First-principles data

low-density a-InGaZnO4 (ρ = 4.75 g/cm³), nearest metal to an H on metal at an O vacancy holding two H (charge +2) / HSE06 ΔSCF on r²SCAN geometries (remark: not checked against measurements; a learned potential made the glass; without the cell's charged background, about 0.2 eV higher per unit of positive charge) / Ga 2p ⟨ΔE_b⟩ over 6 Ga sites (zero at the mean Ga binding energy of the film without defects): 0.60 eV / Ga 2p BE shift vs. the defect-free film's Ga mean (lowest of 6 Ga sites): 0.10 eV / Ga 2p chemical shift with respect to the average Ga 2p binding energy in the defect-free film, highest of 6 sites where that atom is gallium: 1.27 eV